First-principles data

Sr$_4$Mn$_3$ReSi$_4$ (strontium manganese rhenium silicide) (space group I$\bar{4}$2m) by PET-OMat-S (machine-learned potential) (remark: doubtful: the cell and its end members may not have kept one structure) -> enthalpy of mixing ΔH$_{mix}$ from the P4/nmm end members SrMnSi and SrReSi -17.42 meV/atom